MgBeSiS4 in I-4 by hybrid DFT (HSE06) => calculated energy band gap 4.24 eV